{"formula": "cubic Y2O3", "case": "yttrium-site hafnium, yttrium site having 6 oxygen neighbours, mean distance 2.28 Å, excess of spin-up over spin-down worth 0 μB at charge +1 and 1 μB at charge 0, charge +1 relaxed to a metastable form", "xc": "r²SCAN", "remark": "the host also self-traps holes; such values missed their lab check", "full width at half maximum of the emission band at 0 K for hole capture at charge 0 [eV]": 0.55}